Computed values

HISS gives the vacancy–hydrogen complex (Va_O–H_i) in ordered Hf0.5Zr0.5O2 (Pc) (on the O sublattice with 1 Hf and 2 Zr neighbours, average bond length 2.11 Å, total magnetization 0 μB for q = +1 and 1 μB for q = 0) (remark: one charge is never the lowest (negative U); such values missed their lab check) a vertical photoionization energy for electron emission from charge state 0 of 1.90 eV. HSE06 hybrid DFT predicts that a chromium-on-titanium substitution (CrTi) in anatase TiO2 (I41/amd) (spin-polarized, total moment 1 μB at charge state +3 and 2 μB at charge state +2) (remark: the same atoms are lower as another defect; the spin is unsure; the host also self-traps holes; such energies were too low in their lab check) has a vertical absorption energy for exciting a valence band electron to the defect at charge +3 of 1.85 eV. HISS predicts that the vacancy–vacancy complex (VIn–VO) in bixbyite In2O3 (In site surrounded by 6 O atoms averaging 2.19 Å away, m_tot(q = +3) = 2 μB, m_tot(q = +2) = 1 μB) (remark: the same atoms are lower as another defect; the host also self-traps holes; such values missed their lab check) has a vertical absorption energy for exciting a valence band electron to the defect at charge +3 of 2.12 eV. DD-r²SCAN predicts that an indium-on-aluminum substitution (InAl) in α-Al2O3 (R-3c) (spin-polarized, total moment 1 μB at charge state -1 and 0 μB at charge state -2) (remark: one charge is never the lowest (negative U); such values missed their lab check) has a vertical photoionization energy for electron emission from charge state -2 of 3.02 eV, a vertical emission energy for radiative capture of a hole by the defect in charge state -2 of 7.12 eV and a vertical absorption energy for exciting a valence band electron to the defect at charge -1 of 10.13 eV. r2SCAN meta-GGA predicts that Zr on Si's site next to interstitial O in α-quartz SiO2 (P3221) (net spin 0 μB at charge 0 and 1 μB at charge -1) (remark: a lower electronic state was found; such energies were too low in their lab check) has a vertical photoionization energy for electron emission from charge state -1 of 6.13 eV and a vertical emission energy for radiative capture of a hole by the defect in charge state -1 of 0.48 eV. r2SCAN meta-GGA gives a cobalt-on-lanthanum substitution (CoLa) in hexagonal La2O3 (spin-polarized, total moment 5 μB at charge state +3 and 6 μB at charge state +2) (remark: the same atoms are lower as another defect; may be a broken-symmetry spin state; the spin is unsure; one charge would lose its carrier to a band; the host also self-traps holes; such energies were too low in their lab check) a vertical absorption energy for exciting a valence band electron to the defect at charge +3 of 0.64 eV. HSE06 hybrid DFT predicts that the aluminum–hydrogen complex (Al_Si–H_i) in beta-Si3N4 (total spin moment of 0 μB in the 0 charge state and 1 μB in the -1 charge state, with a metastable structure in the -1 charge state) (remark: one charge is never the lowest (negative U); such energies were too low in their lab check) has a vertical photoionization energy for electron emission from charge state -1 of 1.87 eV and a vertical emission energy for radiative capture of a hole by the defect in charge state -1 of 3.90 eV. HSE06 hybrid DFT predicts that the calcium–hydrogen complex (Ca_Hf–H_i) in monoclinic HfO2 (P21/c) (spin-polarized, total moment 1 μB at charge state +2 and 0 μB at charge state +1) (remark: the same atoms are lower as another defect; the host also self-traps holes; such energies were too low in their lab check) has a vertical absorption energy for exciting a valence band electron to the defect at charge +2 of 1.54 eV. HSE06 hybrid DFT predicts that an aluminum-on-yttrium substitution (AlY) in bixbyite Y2O3 (Y site surrounded by 6 O atoms averaging 2.28 Å away, m_tot(q = +2) = 2 μB, m_tot(q = +1) = 1 μB) (remark: the host also self-traps holes; such energies were too low in their lab check) has a vertical absorption energy for exciting a valence band electron to the defect at charge +2 of 1.80 eV. HSE06 hybrid DFT predicts that B on Si's site next to interstitial Si in diamond cubic Si (Fd-3m) (net spin 0 μB at charge +1 and 1 μB at charge 0) (remark: one charge is never the lowest (negative U); such energies were too low in their lab check) has a vertical photoionization energy for electron emission from charge state 0 of 0.87 eV and a vertical emission energy for radiative capture of a hole by the defect in charge state 0 of 0.26 eV. HSE06 hybrid DFT gives the nitrogen–hydrogen complex (N_As–H_i) in zinc-blende GaAs (F-43m) (total spin moment of 1 μB in the 0 charge state and 0 μB in the -1 charge state, with a metastable structure in the -1 charge state) (remark: such energies were too low in their lab check) a vertical photoionization energy for electron emission from charge state -1 of 0.34 eV and a vertical emission energy for radiative capture of a hole by the defect in charge state -1 of 1.01 eV. r2SCAN meta-GGA gives a selenium-on-oxygen substitution (SeO) in monoclinic ZrO2 (O site, CN = 4 (Zr), d_avg = 2.21 Å, M = 0 μB (q = +4), 1 μB (q = +3), metastable at q = +3) (remark: it has rearranged away from the named sites; one charge is never the lowest (negative U); the host also self-traps holes; such energies were too low in their lab check) a vertical absorption energy for exciting a valence band electron to the defect at charge +4 of 3.64 eV. HSE06 hybrid DFT predicts that a lanthanum-on-calcium substitution (LaCa) in CaF2 (Fm-3m) (spin-polarized, total moment 0 μB at charge state -1 and 1 μB at charge state -2) (remark: a lower electronic state was found; such energies were too low in their lab check) has a vertical photoionization energy for electron emission from charge state -2 of 1.25 eV and a vertical emission energy for radiative capture of a hole by the defect in charge state -2 of 8.19 eV. DD-r²SCAN gives Zr on Sc's site in cubic Sc2O3 (Ia-3) (on the Sc site with 6 O neighbours at a mean 2.12 Å, net spin 1 μB at charge 0 and 0 μB at charge -1) (remark: one charge is never the lowest (negative U); such values missed their lab check) a vertical photoionization energy for electron emission from charge state -1 of 1.97 eV and a vertical emission energy for radiative capture of a hole by the defect in charge state -1 of 4.74 eV. HSE06 hybrid DFT gives an iridium-on-aluminum substitution (IrAl) in wurtzite AlN (spin-polarized, total moment 1 μB at charge state -3 and 0 μB at charge state -4) (remark: an unsure charge correction; such energies were too low in their lab check) a vertical photoionization energy for electron emission from charge state -4 of 0.86 eV and a vertical emission energy for radiative capture of a hole by the defect in charge state -4 of 4.73 eV. HISS gives the sulfur–vacancy complex (SO–VO) in β-Ga2O3 (C2/m) (3-fold Ga-coordinated O site (mean distance 1.91 Å) and 4-fold Ga-coordinated O site (mean distance 2.01 Å), total magnetic moment 1 μB for q = +3 and 0 μB for q = +2) (remark: one charge is never the lowest (negative U); the same atoms are lower as another defect; the pair isn't bound at some charges; the host also self-traps holes; such values missed their lab check) a vertical absorption energy for exciting a valence band electron to the defect at charge +3 of 2.43 eV.